Simulation summary

Within vdW-DF-cx, As2Nb3P [No. 44] is found to have a density of electronic states g(E) within roughly 0.4 eV on either side of the Fermi level of 0.297 states/eV per atom.

Within r²SCAN, a neutral Cu interstitial in TlAsTe2 [R3m] (28-atom cell, from the pure elements) is found to have an E_f of 0.56 eV.